HSE06+SOC predicts that electrons in Sn2P2S6 (space group R-3) has an absolute Seebeck coefficient S(T = 600 K) at doping level N = 1e+18 cm⁻³ of -698 uV/K, an absolute Seebeck coefficient S(T = 600 K) at doping level N = 1e+19 cm⁻³ of -499 uV/K, an absolute Seebeck coefficient S(T = 600 K) at doping level N = 1e+20 cm⁻³ of -301 uV/K and an absolute Seebeck coefficient S(T = 600 K) at doping level N = 1e+21 cm⁻³ of -110 uV/K. PBEsol+SOC predicts that PtAg$_3$ (space group Pm$\bar{3}$m, #221) has a ħΩ_p of 6.7 eV, a r.m.s. band velocity at the Fermi level of 0.85 ×10⁶ m/s, an Allen–Dynes logarithmically averaged phonon energy of 12 meV, a ħω̄_2 of 14 meV, a product λ⟨ω²⟩ of electron-phonon coupling strength and mean-square phonon energy of 27 meV² and a λ-weighted median phonon energy of 13 meV. HSE06+SOC gives ZrPdSi (space group Pnma, #62) an intrinsic σ/τ at room temperature of 23 ×10¹⁸ per Ω m s, an intrinsic σ/τ at 600 K of 28 ×10¹⁸ per Ω m s and an intrinsic σ/τ at 900 K of 34 ×10¹⁸ per Ω m s. r²SCAN+U gives MgMnV(PO$_4$)$_2$F$_2$ (space group P$\bar{1}$, #2) (at 300 K) a 50% quantile of the κ$_L$-weighted phonon frequency distribution of 86 cm-1 and a 90% quantile of the κ$_L$-weighted phonon frequency distribution of 246 cm-1.